DFT results

At the DSH level, C8H6N2S6 (P21/c) (at 0.5 GPa) shows a calculated band gap of 1.5 eV.